First-principles data

Within DFT-HSE06, substitutional N_O near the interface of SiO2 on a Si3N4 substrate (0.3 Å into the amorphous SiO2 from interface 2, at a site bonded to 2 Si) (remark: one site in one model; this method missed its lab check) is found to have a trap energy E_T − E_V for the 0/-1 transition, with respect to the a-Si3N4 valence band of 0.45 eV, a trap level (0/-1) below E_C of a-Si3N4 of 4.00 eV, a trap energy E_T − E_V for the 0/-1 transition, with respect to the a-SiO2 valence band of 2.78 eV and a trap level (0/-1) below E_C of a-SiO2 of 4.69 eV. nitrogen vacancy near the a-Al2O3/a-Si3N4 interface (3.1 Å into the amorphous Si3N4 from interface 2, at a site bonded to 3 Si) was studied in DFT-r2SCAN (remark: one site in one model; a metastable level in HSE06; the same calculation in HSE06 missed its lab check), where its trap energy E_T − E_V for the 0/-1 transition, with respect to the a-Si3N4 valence band equals 1.78 eV.